TlCu3Se2 in C2/m, no. 12; HSE06; mean atomic volume 20.3 Å³ per atom
BaAgSn in P213; SevenNet-0 (machine-learned potential); second-order elastic constant C11 27.48 GPa; second-order elastic constant C12 33.82 GPa; second-order elastic constant C44 7.72 GPa
CaPt2Ga2 in I4/mmm, no. 139, (1 0 0) surface, 8.2 Å film; MS-B86bl; calculated Eg 0.00 eV
BaSrGe3 in Cmcm, no. 63, (0 0 1) surface, 8.4 Å film; r2SCAN+SOC (remark: doubtful: it includes the strain energy of another functional's geometry); surface energy σ 0.53 J m⁻²